First-principles data

With DFT (PBEsol), we obtain for the band of the bend of OH bonded to Hf and two La (the 3rd highest in wavenumber of 4 such; one mode per cell) at the reacting site after the step O-HfCl3* + H2O → O-HfCl2(OH)* + HCl (earlier: HfCl4 binds at O-H and loses Cl as HCl) on La2O3(0001) (hexagonal, hydroxylated, 10.0 OH/nm²) (1.2 nm² cell) (remark: not checked against measurements; one of several forms of this termination; the product may have lower forms; less sure, as it couples to atoms that were held) an integrated IR absorption intensity per cell, polarised along the surface normal of 0.0 km/mol.
With r²SCAN+rVV10, we obtain for the band of the bend of NH bonded to C and Si (mixed with the antisymmetric deformation of CH3 bonded to C; the higher in wavenumber of 2 such; one mode per cell) at the reacting site before the step O-SiH2(NHtBu)* + H2O → O-SiH2(OH)* + tBuNH2 (earlier: SiH2(NHtBu)2 binds at O-H and loses NHtBu as tBuNH2) on OH-terminated amorphous InGaZnO4 (6.9 OH nm⁻²) (1.2 nm² cell) (remark: not checked against measurements; one small patch, and a learned potential made the glass) an integrated IR absorption intensity per cell, polarised along the surface normal of 0.1 km/mol.
With rev-vdW-DF2, we obtain for the band of the bend of OH bonded to two Al and Ru (the 2nd highest in wavenumber of 3 such; one mode per cell) at the reacting site after the step O-H* + Ru(EtCp)2 → O-Ru(EtCp)* + EtCpH on hydroxylated α-Al2O3(0001), with 15.3 bridging OH per nm² (1.4 nm² cell) (remark: not checked against measurements; the product may have lower forms) an integrated IR absorption intensity per cell, polarised along the surface normal of 7.8 km/mol.
With DFT (PBEsol), we obtain for the band of the bend of CH bonded to two C (mixed with the C-C stretch of CH bonded to two C; the highest in wavenumber of 9 such; one mode per cell) at the reacting site after the step N-H* + SiPh(OMe)3 → N-SiPh(OMe)2* + MeOH on β-Si3N4(0001) (NH2: 6.0 nm⁻², NH: 6.0 nm⁻²) (1.5 nm² cell) (remark: not checked against measurements; the product may have lower forms; rough, from few k-points) an integrated IR absorption intensity per cell, summed over both in-plane polarisations of 0.6 km/mol.
Calculations on the band of the Si-O stretch of OH bonded to Hf and Si (one mode per cell) at the reacting site before the step O-HfCl3* + MeOH → O-HfCl2(OMe)* + HCl (earlier: HfCl4 binds at O-H and loses Cl as HCl) on α-cristobalite SiO2(101) surface with 4.9 single silanol groups per nm² (1.6 nm² cell) with r²SCAN+rVV10 (remark: not checked against measurements; less sure, as it couples to atoms that were held) yield an integrated IR absorption intensity per cell, polarised along the surface normal of 49 km/mol.
Calculations on the band of the skeletal bend at C bonded to three C, Pt and Ru (mixed with the skeletal bend at CH bonded to two C and Pt; Ru-C stretch of CH2 bonded to C and Ru; the 3rd highest in wavenumber of 4 such; one mode per cell) at the reacting site after the step Pt(MeCp)Me3 → C9H15Pt* + H* (Pt(MeCp)Me3 dissociates at a C-H bond of the ring's methyl) on Ru(0001), with a quarter layer of O in hcp hollows (2×2) (1.0 nm² cell) with DFT (PBEsol) (remark: not checked against measurements; the product may have lower forms) yield an integrated IR absorption intensity per cell, polarised along the surface normal of 6.7 km/mol.
With rev-vdW-DF2, we obtain for the band of the scissor of SH2 bonded to Zn (3 modes per cell) at the reacting site before the step S-H* + SiMe3(NMe2) → S-SiMe3* + HNMe2 on sphalerite-type ZnS(110) with a 2:1 mix of molecular and dissociated (SH + H) H2S, totaling one molecule per surface Zn (1.2 nm² cell) (remark: not checked against measurements) an integrated IR absorption intensity per cell, polarised along the surface normal of 3.1 km/mol.
Calculations on the band of the symmetric Hf-O stretch of OH bonded to two Hf (mixed with the antisymmetric Hf-O stretch of O bonded to four Hf; one mode per cell) at the reacting site after the step O-HfCl3* + H2O → O-HfCl2(OH)* + HCl (earlier: HfCl4 binds at O-H and loses Cl as HCl) on hydroxylated m-HfO2(-111) (2.3 terminal OH and 2.3 μ-OH per nm²) (1.3 nm² cell) with r²SCAN+rVV10 (remark: not checked against measurements; the product may have lower forms; less sure, as it couples to atoms that were held) yield an integrated IR absorption intensity per cell, polarised along the surface normal of 15 km/mol.